Calculated properties

Compound & Space group & Case & Method & Volume [Å³/atom] \\
\hline
Ce₂MnN₂Cl₂ & I4/mmm & - & GGA-PBEsol & 16.0 \\
CdZn₃Te₄ & Cm & -0.75% biaxial strain in the (001) plane & Stillinger-Weber (force field) & 29.5 \\